Computed values

DFT-r2SCAN predicts that MoRh$_2$Pt in No. 40 has a permittivity at 633 nm (ε1) of 7.5 and a permittivity at 633 nm (ε2) of 50. DFT-r2SCAN gives Y$_4$ZrN$_5$ in No. 87 a permittivity at 633 nm (ε1) of 3.0 and a permittivity at 633 nm (ε2) of 0.38. DFT-r2SCAN gives AuBe5-type ZrCu$_5$ a permittivity at 633 nm (ε1) of -4.0 and a permittivity at 633 nm (ε2) of 26. DFT-r2SCAN gives La$_4$Ir$_2$In$_5$ in No. 10 a permittivity at 633 nm (ε1) of -5.0 and a permittivity at 633 nm (ε2) of 17. DFT-r2SCAN gives Sr$_2$Rh$_5$B$_2$ in No. 166 a permittivity at 633 nm (ε1) of -3.8 and a permittivity at 633 nm (ε2) of 14. DFT-r2SCAN gives Sc$_2$MnSi$_2$ in No. 127 a permittivity at 633 nm (ε1) of 5.1 and a permittivity at 633 nm (ε2) of 14. DFT-r2SCAN gives Y2PdS in Cmcm a permittivity at 633 nm (ε1) of -0.82 and a permittivity at 633 nm (ε2) of 12. DFT-r2SCAN gives Ti4RuZn3 in P4/mmm a permittivity at 633 nm (ε1) of 0.96 and a permittivity at 633 nm (ε2) of 24.